Simulation summary

Q: What does r2SCAN give for rhombohedral TlClO3 (R3m, No. 160)?
A: The Pugh ratio (K/G) is 2.22, the speed of longitudinal sound waves is 2.59 km/s, the v_t is 1.38 km/s, the average elastic wave velocity v_m is 1.54 km/s, the T_D is 178 K and the minimum lattice thermal conductivity κ_min is 0.45 W/m-K.

Q: What does r2SCAN give for tetragonal Ir4PdAl5 (P4/mmm, No. 123) (remark: metallic, and in good metals electrons carry most of the heat)?
A: The Pugh ratio (K/G) is 1.95, the speed of longitudinal sound waves is 5.60 km/s, the v_t is 3.09 km/s, the average elastic wave velocity v_m is 3.44 km/s, the T_D is 429 K and the minimum lattice thermal conductivity κ_min is 1.1 W/m-K.

Q: What does r2SCAN+U give for Ca2CoWO6 (R3)?
A: The Pugh ratio (K/G) is 2.26, the speed of longitudinal sound waves is 6.02 km/s, the v_t is 3.17 km/s, the average elastic wave velocity v_m is 3.55 km/s, the T_D is 464 K and the minimum lattice thermal conductivity κ_min is 1.3 W/m-K.

Task: estimate the r2SCAN result for monoclinic CuAu2Te4 (C2/m, No. 12) (remark: metallic, and in good metals electrons carry most of the heat).
Answer: Pugh ratio (K/G) 4.21, speed of longitudinal sound waves 3.20 km/s, v_t 1.36 km/s, average elastic wave velocity v_m 1.54 km/s, T_D 158 K and minimum lattice thermal conductivity κ_min 0.39 W/m-K